Computed values

Ir2Zn3 (C2/m, no. 12) | r²SCAN | ρλ product along the least favorable axis: 17.4 ×10⁻¹⁶ Ω m²
CaIr6In6 (Immm, no. 71) | r²SCAN | calculated band gap in the presence of spin-orbit coupling: 0.00 eV